Computed values

vdW-DF-cx gives CuNiZn₂ (space group P4/mmm) a density of states within about 0.2 eV of the Fermi energy of 0.430 states/eV per atom and a Fermi-surface average of vF of 6.528 10⁵ m/s.